First-principles data

## As2 In3 P1 (Pmm2), +1% biaxial strain in the (001) plane
r²SCAN results
volume per atom: 27.8 Å3/atom